Simulation summary

We ran LDA on the (010) surface of orthorhombic TiMnSb [Pnma, orthorhombic] (film 5.7 angstroms in thickness) (remark: doubtful) and found that its density of states within about 0.2 eV of the Fermi level is 0.703 states/eV per atom, its spin polarisation near the Fermi level is -36.35 % and its largest spin moment on one atom is 3.957 μB. We ran vdW-DF2 on Ni substituting for Rh in MnRhSi [Pnma] (25% Ni) and found that its density of states within about 0.4 eV of the Fermi level is 0.672 states/eV per atom, its spin polarisation near the Fermi level is -21.10 %, its net spin moment of the cell is 11.63 μB and its largest spin moment on one atom is 2.963 μB. When the neutral V_Cl defect in rhombohedral Fr2HCl [R-3m, rhombohedral] (28-atom host supercell) is calculated with r2SCAN, the net spin moment of the cell is 1 μB and the largest spin moment on one atom is 0.019 μB. When the (11-20) surface of trigonal CsNaCd2Sb2 [P-3m1, trigonal] (film 12.1 angstroms in thickness) is calculated with HSE06 (remark: doubtful: this k-mesh is coarse for a metal), the electron affinity is 2.86 eV. We ran PBEsol on a (110) slab of Ba2MgAu (about 8 Å thick, orientation given in the ordered crystal's axes, with copper in place of the outermost gold) and found that its density of states within about 0.2 eV of the Fermi level is 1.134 states/eV per atom. When the W_Pt defect in rhombohedral platinum diselenide [R-3m, rhombohedral] (1 of 8 replaced) is calculated with LDA (remark: doubtful: a missing or small moment may come from starting with too little spin, or none), the theoretical gap between filled and empty levels is 0.000 eV. We ran HSE06 on the (010) surface of GeS2 [Fdd2] (15.0 Å film) and found that its surface energy is 0.26 J/m². When In2Te [C2/m] is calculated with rMS-RPBEl, the density of states within about 0.2 eV of the Fermi level is 0.395 states/eV per atom. We ran PBEsol on monoclinic NbVW2O10 [C2, monoclinic] (remark: doubtful: the cell and its end members may not have kept one structure) and found that its energy of mixing from NbWO5 and VWO5 in the C2/c structure is 31.19 meV/atom. We ran TM on monoclinic ordered Zr0.75Ti1.25Si [Pm, monoclinic] (remark: doubtful: it includes the strain energy of another functional's geometry) and found that its energy of mixing from Zr2Si and Ti2Si in the I4/mcm structure is 45.21 meV/atom. When the Mn_Cu defect in stannite Cu2HgSnSe4 (1 of 8 replaced) is calculated with optPBE-vdW (remark: doubtful: it includes the strain energy of another functional's geometry), the substitution energy is -0.07 eV. When rhombohedral CrAlF6 [R-3, rhombohedral] is calculated with r2SCAN, the volume is 11.2 Å³ per atom.